trimethyl(pyrrolidino)silane adsorbed on α-cristobalite SiO2(101) with 4.9 single silanols per nm², coverage 0.61 per nm², intact; r2SCAN+rVV10 (remark: this method missed its lab check); electronic adsorption energy ΔE_ads, exothermic negative: -1.08 eV
gaseous VOCl2, name: dichlorooxovanadium; ωB97M-V//ωB97X-D3(BJ); energy of the relaxed cation relative to the cation at the neutral geometry: -0.40 eV; energy change of the anion on relaxation from the neutral geometry: -0.36 eV